According to DFT-PBE, Cr3Te2Se in P-6m2 (remark: doubtful: it includes the strain energy of another functional's geometry) has a formation energy of -0.09 eV/atom.

At the WC level, CoCu3 in R-3m (-3% biaxial strain in the (11-20) plane) shows a density of states within about 0.2 eV of the Fermi level of 0.662 states/eV per atom, a mean Fermi velocity of 4.189 10⁵ m/s, a spin polarisation near the Fermi level of -48.25 % and a largest spin moment on one atom of 1.455 μB.